Computed values

Within DFT-r2SCAN, Cd₅SeTe₄ [R3m, No. 160] ((0001) biaxial strain, ε∥ = -3%, ε⊥ = 0) (remark: without LO-TO splitting) is found to have a maximum zone-center phonon frequency (no LO-TO splitting) of 197 cm⁻¹.